Task: estimate the DFT (r2SCAN) result for the V_{O}⁰ defect in Gd₂GeO₅ (P2₁/c, no. 14) (site 4e at 0.39 0.7 0.49, O-rich).
Answer: unrelaxed formation energy 4.35 eV and change of net moment 0.0 μB

Task: estimate the DFT (r2SCAN) result for the V_{Mo}⁰ defect in MoZn₆ (Fm3̄m, no. 225) (Mo-rich) (remark: ends as Zn on Mo's site beside a vacancy of Zn).
Answer: unrelaxed formation energy 1.99 eV

Q: What does r2SCAN+rVV10 give for a neutral S vacancy in BaSn2S5 (Pccn) (site 8e at 0.07 0.14 0.44, S-rich)?
A: The unrelaxed formation energy is 2.59 eV and the change of net moment is 0.0 μB.

Q: What does DFT (r2SCAN) give for a neutral Zr vacancy in ZrMnSi (Pnma) (Zr-rich)?
A: The unrelaxed formation energy is 4.39 eV and the change of net moment is 0.8 μB.

Task: estimate the DFT (r2SCAN) result for the V_{B}⁰ defect in RbZn₄(BO₃)₃ (P2/c, no. 13) (site 4g at 0.19 0.15 0.95, B-rich).
Answer: unrelaxed formation energy 10.86 eV and change of net moment 1 μB

Task: estimate the DFT (r2SCAN) result for the V_{Ni}⁰ defect in Hf₂Ni₁₂P₇ (P6̄, no. 174) (site 3k at 0.54 0.11 0.5, Ni-rich).
Answer: unrelaxed formation energy 0.54 eV and change of net moment 0.0 μB

Q: What does DFT (r2SCAN) give for the V_{Al}⁰ defect in Sr₈Al₇ (P2₁3, no. 198) (site 12b at 0.0 0.33 0.06, Al-rich)?
A: The unrelaxed formation energy is 1.23 eV and the change of net moment is -2.8 μB.

Task: estimate the DFT (r2SCAN) result for the V_{Ba}⁰ defect in BaHfN₂ (P4/nmm, no. 129) (Ba-rich).
Answer: unrelaxed formation energy 6.37 eV